Calculated properties

| compound | symmetry | case | theory | remark | result |
|---|---|---|---|---|---|
| Zr0.5Mg0.5 | P63/mmc | random solid solution | r2SCAN | - | mean nearest neighbour distances (Zr–Zr) 3.15 Å; mean nearest neighbour distances (Zr–Mg) 3.20 Å; mean nearest neighbour distances (Mg–Mg) 3.16 Å |
| B0.969Ga0.031N | F-43m | random solid solution | r2SCAN | - | mean nearest neighbour distances (B–N) 1.57 Å; mean nearest neighbour distances (Ga–N) 1.80 Å |
| HgZnSe (Hg fraction 0.743) | F-43m | random solid solution | r2SCAN+rVV10 | - | mean nearest neighbour distances (Hg–Se) 2.66 Å; mean nearest neighbour distances (Zn–Se) 2.46 Å |
| Ge0.929Zr0.071O2 | P42/mnm | random solid solution | r2SCAN | - | mean nearest neighbour distances (Ge–O) 1.89 Å; mean nearest neighbour distances (Zr–O) 2.05 Å |
| Cu3VPO8 | P-1 | random solid solution | r2SCAN | - | mean nearest neighbour distances (V–O) 1.72 Å; mean nearest neighbour distances (P–O) 1.55 Å |
| CuAl0.9Sc0.1O2 | R-3m | random solid solution | r2SCAN | - | mean nearest neighbour distances (Al–O) 1.91 Å; mean nearest neighbour distances (Sc–O) 2.07 Å |
| AgIn0.75Al0.25Te2 | I-42d | random solid solution | r2SCAN+rVV10 | - | mean nearest neighbour distances (In–Te) 2.80 Å; mean nearest neighbour distances (Al–Te) 2.64 Å |
| Ni0.938Sn0.062O | Fm-3m | random solid solution | r2SCAN+U | - | mean nearest neighbour distances (Ni–O) 2.11 Å; mean nearest neighbour distances (Sn–O) 2.32 Å |
| Ru0.25Ni0.75Si | P213 | random solid solution | r2SCAN | Its Ni was calculated without spin, though such an ion may have a moment. In our three tests the state with spin was the lower, so these values may be a wrong state's | mean nearest neighbour distances (Ru–Ru) 2.88 Å; mean nearest neighbour distances (Ru–Ni) 2.81 Å; mean nearest neighbour distances (Ru–Si) 2.45 Å; mean nearest neighbour distances (Ni–Ni) 2.76 Å; mean nearest neighbour distances (Ni–Si) 2.41 Å |
| Ti3Al0.25Ge0.75C2 | P63/mmc | random solid solution | r2SCAN | - | mean nearest neighbour distances (Ti–Al) 2.80 Å; mean nearest neighbour distances (Ti–Ge) 2.77 Å; mean nearest neighbour distances (Al–Al) 3.04 Å; mean nearest neighbour distances (Al–Ge) 3.04 Å; mean nearest neighbour distances (Ge–Ge) 3.12 Å |
| Cu2GeSe2.267S0.733 | Imm2 | random solid solution | r2SCAN | - | mean nearest neighbour distances (Cu–Se) 2.40 Å; mean nearest neighbour distances (Cu–S) 2.27 Å; mean nearest neighbour distances (Ge–Se) 2.43 Å; mean nearest neighbour distances (Ge–S) 2.33 Å |
| Ti3Si0.214Ge0.786C2 | P63/mmc | random solid solution | r2SCAN | - | mean nearest neighbour distances (Ti–Si) 2.73 Å; mean nearest neighbour distances (Ti–Ge) 2.74 Å; mean nearest neighbour distances (Si–Si) 3.03 Å; mean nearest neighbour distances (Si–Ge) 3.07 Å; mean nearest neighbour distances (Ge–Ge) 3.10 Å |
| Sr2V0.25Cr0.75O4 | I4/mmm | random solid solution | r2SCAN+U | - | mean nearest neighbour distances (V–O) 1.88 Å; mean nearest neighbour distances (Cr–O) 1.94 Å |
| Ca3GeO0.25N0.75 | Pm-3m | random solid solution | r2SCAN | - | mean nearest neighbour distances (Ca–O) 2.40 Å; mean nearest neighbour distances (Ca–N) 2.38 Å |
| Ni0.254Co0.746 | Fm-3m | random alloy | r2SCAN | - | mean nearest neighbour distances (Ni–Ni) 2.47 Å; mean nearest neighbour distances (Ni–Co) 2.47 Å; mean nearest neighbour distances (Co–Co) 2.47 Å |
| Nb0.75Ta0.25As | I41md | random alloy | r2SCAN | - | mean nearest neighbour distances (Nb–As) 2.63 Å; mean nearest neighbour distances (Ta–As) 2.62 Å |
| ScInGe2O7 | C2/m | random solid solution | r2SCAN | - | mean nearest neighbour distances (Sc–O) 2.13 Å; mean nearest neighbour distances (In–O) 2.18 Å |
| Cr0.25Zr0.75N | Fm-3m | random solid solution | r2SCAN | - | mean nearest neighbour distances (Cr–N) 2.20 Å; mean nearest neighbour distances (Zr–N) 2.27 Å |
| W0.85Hf0.15Se2 | P63/mmc | random solid solution | r2SCAN+rVV10 | - | mean nearest neighbour distances (W–Se) 2.54 Å; mean nearest neighbour distances (Hf–Se) 2.63 Å |
| Mo0.923Si0.077S2 | R3m | random solid solution | r2SCAN+rVV10 | - | mean nearest neighbour distances (Mo–S) 2.41 Å; mean nearest neighbour distances (Si–S) 2.43 Å |
| ScPd2Sn0.25Al0.75 | Fm-3m | random solid solution | r2SCAN | - | mean nearest neighbour distances (Pd–Sn) 2.85 Å; mean nearest neighbour distances (Pd–Al) 2.74 Å |
| Y0.625Gd0.375TiO3 | Pnma | random solid solution | r2SCAN+U | - | mean nearest neighbour distances (Y–O) 2.44 Å; mean nearest neighbour distances (Gd–O) 2.46 Å |
| CuGa0.5B0.5Se2 | I-42d | random solid solution | r2SCAN | - | mean nearest neighbour distances (Ga–Se) 2.41 Å; mean nearest neighbour distances (B–Se) 2.11 Å |
| Nb0.722Ta0.278S3 | P21/m | random solid solution | r2SCAN+rVV10 | - | mean nearest neighbour distances (Nb–S) 2.55 Å; mean nearest neighbour distances (Ta–S) 2.54 Å |
| Ca2Ga0.214Al1.786O5 | Ima2 | random solid solution | r2SCAN | - | mean nearest neighbour distances (Ga–O) 1.96 Å; mean nearest neighbour distances (Al–O) 1.87 Å |
| V0.65Ti0.35O2 | Pnma | random solid solution | r2SCAN+U | - | mean nearest neighbour distances (V–O) 1.94 Å; mean nearest neighbour distances (Ti–O) 1.97 Å |
| CdMgSe (Cd fraction 0.371) | F-43m | random solid solution | r2SCAN+rVV10 | - | mean nearest neighbour distances (Cd–Se) 2.64 Å; mean nearest neighbour distances (Mg–Se) 2.57 Å |
| ZnSnSb1.25As0.75 | I-42d | random alloy | r2SCAN+rVV10 | - | mean nearest neighbour distances (Zn–Sb) 2.62 Å; mean nearest neighbour distances (Zn–As) 2.48 Å; mean nearest neighbour distances (Sn–Sb) 2.80 Å; mean nearest neighbour distances (Sn–As) 2.65 Å |
| In0.35Sc0.65TaO4 | P2/c | random solid solution | r2SCAN | - | mean nearest neighbour distances (In–O) 2.16 Å; mean nearest neighbour distances (Sc–O) 2.12 Å |
| Ge0.238Ti0.762O2 | P42/mnm | random alloy | r2SCAN | - | mean nearest neighbour distances (Ge–O) 1.90 Å; mean nearest neighbour distances (Ti–O) 1.96 Å |
| Al3FeC3 | R-3m | random solid solution | r2SCAN | - | mean nearest neighbour distances (Al–C) 2.05 Å; mean nearest neighbour distances (Fe–C) 2.06 Å |
| Ti0.25Zr0.75Si2 | Cmcm | random solid solution | r2SCAN | - | mean nearest neighbour distances (Ti–Si) 2.74 Å; mean nearest neighbour distances (Zr–Si) 2.79 Å |